Formula & Case & Functional & Remark & Result \\
\hline
F⁻-assisted hydrolysis of the Si–Ge bond in SiH2(GeH3)-GeH3 (SiGe cluster model) in aqueous solution & microsolvated by 3 additional H2O, c(etchant) = 1 mol/L, direct path without an adduct & ωB97M-V/SMD//B3LYP-D4 & this method missed its lab check; no saddle was found, so a constrained structure stands in for it & electronic energy of the first transition state relative to the separated reactants (Si-O forms, Si-Ge breaks and H transfer) 43.7 kJ/mol \\
Ge-Ge bond-breaking attack of HF2⁻(aq) on the GeH(GeH3)F-GeH3 cluster model of germanium & associative attack at 1 molar etchant, with 3 more water molecules included explicitly & ωB97M-V/SMD//B3LYP-D4 & this method missed its lab check; no saddle was found, so a constrained structure stands in for it & electronic energy ΔE of the first TS (formation of the germanium-fluorine bond) with the isolated reactants as zero -12.4 kJ/mol; E_elec of the Ge–Ge cleavage transition state TS2 relative to the sum of the isolated reactant energies 77.7 kJ/mol \\